DFT results

SCAN predicts that β-Sn (under uniaxial strain of -1.2% in the [001] direction) has a density of states N(E) averaged over approximately EF ± 0.2 eV of 0.455 states/eV per atom and a mean Fermi velocity ⟨vF⟩ of 13.33 10⁵ m/s. LDA gives Sb3GaS4Te2 (Cm) a density of states N(E) averaged over approximately EF ± 0.2 eV of 0.308 states/eV per atom. HSE gives CuMoSe3Te (#6) a density of states N(E) averaged over approximately EF ± 0.2 eV of 0.437 states/eV per atom. HSE predicts that Y2Al3Si2 (C2/m) (-3.6% biaxial strain in the (100) plane, other dimensions held) has a density of states N(E) averaged over approximately EF ± 0.2 eV of 0.249 states/eV per atom.